Simulation summary

Q: What does harmonic transition-state theory on optB88-vdW//rev-vdW-DF2 give for the reaction Ru(C6H6)(chd)* → Ru(cyclo[CCHCHCHCHCH])(chd)* + H* on Ru(0001) precovered with 7.5 O per nm² (1.59 nm² cell, chd: 1,3-cyclohexadiene) (remark: the same calculation in rev-vdW-DF2 missed its lab check on clean surfaces' barriers; the barrier may be too high, as the path starts above the reactants' lowest state; may be too fast, as any rise to the separated fragments isn't counted)?
A: The log10 of the rate constant of the forward reaction in s⁻¹ at 200 °C is 5.3, the log10 of the rate constant of the forward reaction in s⁻¹ at 300 °C is 6.7 and the log10 of the rate constant of the forward reaction in s⁻¹ at 400 °C is 7.7.

Task: estimate the harmonic transition-state theory on optB88-vdW//rev-vdW-DF2 result for CH$_2$NH* dissociation to CH$_2$N* + H* at the (111) surface of molybdenum (remark: the same calculation in rev-vdW-DF2 missed its lab check on barriers).
Answer: log10 of the rate constant of the forward reaction in s⁻¹ at 200 °C 2.8, log10 of the rate constant of the forward reaction in s⁻¹ at 300 °C 4.6, log10 of the rate constant of the forward reaction in s⁻¹ at 400 °C 5.9, log₁₀(k_−1/s⁻¹), reverse step, per site with θ = 1 for each reacting adsorbate, T = 300 °C 0.6 and log10 of the reaction probability per gas-surface collision at 300 °C 0.0